Calculated properties

crystal & case & method & net Bader charge of the adsorbate [e] & work-function difference between the surface with and without the adsorbate [eV] & highest harmonic vibrational frequency of the adsorbate [cm-1] \\
\hline
H adatom on Mo(110) already carrying 3.6 PF$_3$ species/nm² & cell cross-section 1.12 nm^2 & rev-vdW-DF2 & -0.43 & 0.09 & 1134 \\